formula  case  theory  remark  result
α-cristobalite SiO2(101) with 4.9 single silanols per nm²  C atom (in a molecule with no bond to the surface; bonded to 3 H and C) of intact adsorbed MeCHO, coverage 0.61 per nm²  r2SCAN ΔSCF on r2SCAN+rVV10 geometries  not checked against measurements; at best metastable, as a reacted form is lower  core-level C 1s binding-energy shift (relative to C bonded to 3 H and C in gaseous MeCHO) -0.03 eV; initial-state part of the C 1s shift (relative to C bonded to 3 H and C in gaseous MeCHO) 0.74 eV; final-state (screening) part of the C 1s shift (relative to C bonded to 3 H and C in gaseous MeCHO) -0.77 eV
low-density a-InGaZnO$_{4}$ (ρ = 5.24 g/cm³)  O atom (bonded to 3 In and 1 Ga; 3.14 Å from the defect) at an O vacancy holding one H (charge -1; as H on metal; the missing O was bonded to 1 In, 1 Ga and 1 Zn; nearest metals Zn at 1.5 Å, Ga at 1.9 Å, In at 2.2 Å, Zn at 2.7 Å and In at 3.1 Å)  LAK on r2SCAN geometries  such values missed their lab check; a learned potential made the glass; metals trap two of the electrons, and in HSE06 such forms are almost never as stable as charge +1  ¹⁷O QCC (C_Q) -2.10 MHz
baddeleyite (ZrO$_{2}$)  Zr-site Ru (Ru$_\text{Zr}$), spin-polarized, total moment 1 μB at charge state -3 and 0 μB at charge state -4, not the lowest-energy structure but a metastable one at charge state -4  r²SCAN  one charge is never the lowest (negative U); it has rearranged away from the named sites; this method missed its lab check  trap level E$_{t}$ − E$_{v}$ (3-/4-) 4.13 eV; trap depth E$_{c}$ − E$_{t}$ (3-/4-) 0.02 eV
amorphous multicomponent oxide with In, Ga and Zn cations in a mole ratio of 2:1:1  O atom (bonded to 1 In, 1 Ga and 1 Zn; 3.16 Å from the defect) at interstitial H (charge -1; as H on metal; nearest metals In at 1.9 Å, In at 1.9 Å, In at 2.9 Å, Zn at 3.3 Å and Ga at 3.4 Å)  r²SCAN  such values missed their lab check; a learned potential made the glass; usually not the lowest form at this charge  ¹⁷O QCC (C_Q) 4.78 MHz; quadrupolar asymmetry parameter η$_{Q}$ 0.48
CHCHCHCCCHO on Ru(10-11)  -  optB88-vdW//rev-vdW-DF2  the same calculation in rev-vdW-DF2 missed its lab check  formation energy relative to CH$_{4}$(g), H$_{2}$O(g) and H$_{2}$(g) 4.91 eV
bare amorphous HfO2  etch step *OH + *OH → *O + H2O(g) (H2O forming from OH and a neighbouring OH; once the site has reacted with 2 HCl), 1.19 nm² cell  RPBE//r2SCAN+rVV10  not checked against measurements; one patch of a glass that a learned potential made; the initial surface may have a lower form  reaction barrier 1.22 eV; reverse activation barrier relative to the adsorbed products 0.38 eV
HCOOH on mono-Cl-terminated Si(100)-(2×1), both dimer atoms carrying one Cl each  not dissociated, surface concentration 0.85E14 cm-2  r2SCAN+rVV10  at best metastable, as a reacted form is lower in r2SCAN+rVV10  deformation energy of the substrate 0.00 eV; E(adsorbate in adsorbed geometry) − E(relaxed free adsorbate) 0.00 eV; adsorbate-slab interaction energy, excluding deformation energies -0.24 eV; nonlocal dispersion contribution to the adsorption energy -0.11 eV; zero-point energy change upon adsorption (ΔZPE) 0.01 eV; highest harmonic vibrational frequency of the adsorbate 3659 1/cm
the reaction MoO* → Mo* + O* on Mo(321)  -  optB88-vdW//rev-vdW-DF2  this method puts whole depositions too far uphill  ΔE of reaction with adsorbates at infinite separation 0.19 eV
dissociation of gas-phase ReF$_{4}$⁺ into ReF$_{3}$⁺ and F  -  ωB97M-V//ωB97X-D3(BJ)  not checked against measurements  energy change on dissociation at 0 K 3.77 eV